First-principles data

| Compound | Case | Functional | Remark | Result |
|---|---|---|---|---|
| single nickel adatom on a suspended pristine graphene membrane | where the adatom comes to rest | r2SCAN+rVV10 | this method missed its lab check | distance from the sheet's mid-plane 1.52 Å |
| one Mo atom on free-standing graphene with a V1 defect (single C vacancy) | at the energy maximum along the penetration reaction coordinate | r2SCAN+rVV10 | - | distance from the sheet's mid-plane 0.40 Å; Bader charge of Mo 1.34 e; Hirshfeld moment of Mo 1.52 μB; net spin moment 2 μB; shortest Mo-C distance 1.83 Å; deformation energy of the sheet 3.47 eV |